Task: estimate the LAK result for Vac_Zr (q = 0) in monoclinic ZrO2 (No. 14) (24-atom supercell, O-rich conditions) (remark: doubtful: it includes the strain energy of another functional's geometry).
Answer: formation energy 5.8 eV

Q: What does PET-MAD-S 1.6 (machine-learned potential) give for a neutral W interstitial in TiWC (P3m1) (27-atom cell, from the pure elements)?
A: The formation energy is 8.2 eV.